Er7Ni2Te2 (space group Imm2) by DFT-r2SCAN → average atomic basin volume of erbium from Bader analysis 20.7 Å^3, average atomic basin volume of nickel from Bader analysis 29.8 Å^3, average atomic basin volume of tellurium from Bader analysis 37.1 Å^3
TiNa6Br8 (space group R-3m, rhombohedral) by r²SCAN+U+rVV10 → average atomic basin volume of sodium from Bader analysis 9.4 Å^3, average atomic basin volume of titanium from Bader analysis 13.1 Å^3, average atomic basin volume of bromine from Bader analysis 41.0 Å^3
InZn3Zr2 (space group Fmmm, orthorhombic) by DFT-r2SCAN → average atomic basin volume of zirconium from Bader analysis 16.5 Å^3, average atomic basin volume of zinc from Bader analysis 17.8 Å^3, average atomic basin volume of indium from Bader analysis 23.4 Å^3
Ga2AgPd8 (space group C2/m, monoclinic) by DFT-r2SCAN → average atomic basin volume of palladium from Bader analysis 15.9 Å^3, average atomic basin volume of silver from Bader analysis 16.4 Å^3, average atomic basin volume of gallium from Bader analysis 11.4 Å^3